r2SCAN with HSE06 band edges run on Ag2BeSnS4 (I-4), Sb dopant on a Sn site, growth conditions giving the lowest defect formation energy finished: formation energy with Fermi level at valence band top (charge +1) = -0.20 eV, formation energy with Fermi level at valence band top (charge 0) = 0.99 eV, formation energy with Fermi level at valence band top (charge -1) = 2.61 eV